First-principles data

[LDA on r2SCAN+rVV10 geometries] a free-standing (101) film of 8 cation layers cut from polar orthorhombic (Pca21) Hf0.5Zr0.5O2, polar axis c, Hf and Zr in alternate planes, with 1 HF taken up on each face per 37 Å² cell (remark: not checked against measurements): energy of the crystal that it was cut from relative to the bulk monoclinic (P21/c) phase = 43.3 meV per cation
[r²SCAN] BeO (P63mc), hexagonal wurtzite, tensile loading parallel to [2-1-10], cell otherwise free to deform (remark: past the first instability in r2SCAN): strain energy (at 22.5% tensile strain) = 267.0 meV/atom, strain energy (at 25% tensile strain) = 310.8 meV/atom, strain energy (at 27.5% tensile strain) = 354.3 meV/atom, strain energy (at 30% tensile strain) = 396.9 meV/atom, strain energy (at 32.5% tensile strain) = 438.0 meV/atom
[HSE06] rutile SnO2, rhenium substituting for tin, spin state with total moment 1 μB for defect charge +2 and 2 μB for defect charge +1 (remark: such values missed their lab check): relaxation energy (charge +2, from the geometry of charge +1) = 0.86 eV, Huang Rhys factor (charge +2, from the geometry of charge +1) = 15, effective phonon energy (charge +2, along the +2/+1 configuration coordinate) = 50 meV, relaxation energy (charge +1, from the geometry of charge +2) = 0.82 eV, Huang Rhys factor (charge +1, from the geometry of charge +2) = 15, effective phonon energy (charge +1, along the +2/+1 configuration coordinate) = 48 meV
[r2SCAN+rVV10] Ca/Ta co-substituted Hf0.5Zr0.5O2 (monoclinic, P21/c) with cation fractions of 3.12% and 6.25%, respectively, zero pressure, one Zr15Hf14Ta2CaO64 SQS: effective coordination number of Ca = 6.8, mean bond length of Ca = 2.288 Å, effective coordination number of O = 3.4, mean bond length of O = 2.129 Å